Simulation summary

WC run on AlGaSSe2 (Cc, no. 9) (remark: doubtful: it includes the strain energy of another functional's geometry) finished: formation energy referenced to the Imm2 phases of Ga2SSe2 and Al2SSe2 = 2.899 meV/atom